According to optB88-vdW, 2H-TaS2 has an electronic density of states near the Fermi level (within about 0.2 eV) of 0.763 states/eV per atom.

At the WC level, Mg substituting for Ti in TiSb2 (space group I4/mcm) (1 in 8) (remark: doubtful: it includes the strain energy of another functional's geometry) shows a substitution energy E_sub of 1.28 eV.

At the DFT (r2SCAN) level, GeSi9C2 (space group Cm) shows a lattice constant a of 18.70 Å, a cell parameter along the b axis of 3.589 Å and a unit cell dimension c of 6.288 Å.

At the DFT (PBE) level, monoclinic Al6P2As3Sb (space group Cm) shows a theoretical band gap Eg of 0.89 eV.

At the DFT (PBE) level, rhombohedral ordered ZnS0.5Se0.5(11-20) surface (space group R3m) (slab thickness = 5.8 Å) shows a valence band maximum below the vacuum level of 5.78 eV.

According to PBE0@PBE, SnHf3O8 (space group P3m1) has a theoretical largest energy gap near the Fermi level of 6.402 eV and a theoretical energy gap between occupied and unoccupied states of 6.402 eV.

At the DFT (r2SCAN) level, Co2CrSi (space group Fm-3m) shows a net magnetic moment μ of 1.00 μB per atom.

According to DFT (PBE), a neutral missing Ge atom in ZnGeO3 ilmenite (40-site supercell) has a theoretical largest energy gap near the Fermi level of 2.095 eV and a theoretical energy gap between occupied and unoccupied states of 0.000 eV.

At the DFT (r2SCAN) level, a Ga dopant on an Al site in cubic Laves phase CaAl2 (1/16 substitution) shows a substitution energy E_sub of -0.22 eV.

According to DFT (PBEsol), a Ba dopant on a Ce site in tetragonal CeCo2Si2 (space group I4/mmm) (1/5 substitution) (remark: doubtful) has a substitution energy E_sub of 2.51 eV.

At the DFT (PBE) level, the (111) surface of delta′-LiAl3 (space group Pm-3m) (14.0 Å film) shows an electronic density of states near the Fermi level (within about 0.2 eV) of 0.401 states/eV per atom.

At the RPBE level, orthorhombic ordered Sn0.5Ge0.25Si0.25O2(100) surface (space group Cmm2) (slab thickness = 9.6 Å) shows a theoretical smallest valence-to-conduction band gap at the same k-point of 0.558 eV.

At the LAK level, trigonal Na2PtC2 (space group P-3m1) shows a theoretical largest energy gap near the Fermi level of 0.536 eV and a theoretical energy gap between occupied and unoccupied states of 0.536 eV.

According to DFT (PBEsol), a neutral missing Sn atom (next to 6 S) in trigonal ordered SnPtS3.5Se0.5 (space group P3m1) (36-site supercell) (remark: doubtful: the moment doesn't fit the electron count, so bands are partly filled on this k-mesh) has a net spin magnetic moment per cell of 0.979 Bohr magnetons and a largest local magnetic moment (spin contribution) of 0.142 Bohr magnetons.

At the HSE06@PBE level, ferroelectric LiTaO3(11-20) surface (slab thickness = 5.2 Å) shows a valence band maximum below the vacuum level of 7.52 eV.

According to DFT (r2SCAN), zinc blende SnC(110) surface (H-passivated thin film, t = 3.6 Å) has a conduction band minimum below the vacuum level of 1.86 eV.

At the PET-OMAD-S (machine-learned potential) level, rhombohedral ordered Zn0.5Hg0.5Se0.5Te0.5(11-20) surface (space group R3m) (slab thickness = 8.8 Å) shows a surface formation energy of 0.12 J/m^2.

At the PBE+D3 level, a sheet of BiSbS2I2 (space group Pmn21) (1 layer) shows a conduction band minimum below the vacuum level of 4.11 eV.

At the DFT (PBEsol) level, W substituting for Nb in MgTaNbO6 (space group P-421m) (1 in 4) shows a net spin magnetic moment per cell of 0.956 Bohr magnetons.

At the rev-vdW-DF2 level, a nanosheet of monoclinic TlGeF3 (space group P2_1/m) (1L) shows a cleavage energy Ecl of 0.24 J/m^2.

According to GFN1-xTB (tight binding), monoclinic ordered Sn0.2Si0.3Ge0.5C (space group C2) has a theoretical band gap Eg of 2.19 eV.

According to r²SCAN+rVV10, a neutral missing Ge atom in monoclinic HfGe2Si3N8 (space group C2) (28-site supercell) has a theoretical largest energy gap near the Fermi level of 1.233 eV and a theoretical energy gap between occupied and unoccupied states of 1.233 eV.

According to TPSS, trigonal Si3C5 (space group P3m1) has a theoretical band gap Eg of 1.32 eV.

According to DFT (PBEsol), a Ta dopant on a vanadium site in tetragonal VCoSi (space group I-4m2) (biaxially strained by -1% in the ordered crystal's own (001) plane, 1 out of 8) has a theoretical largest energy gap near the Fermi level of 0.477 eV and a theoretical energy gap between occupied and unoccupied states of 0.477 eV.